DFT results

compound	symmetry	method	r2SCAN superconducting transition temperature from isotropic Eliashberg theory [K]	observed
Rh2P	Fm-3m	isotropic Eliashberg theory in r2SCAN	0.0	superconducting temperature = 1.3 K (C1)
ZrNb2SnH6	I4/mmm, No. 139	isotropic Eliashberg theory in r2SCAN	4.5	-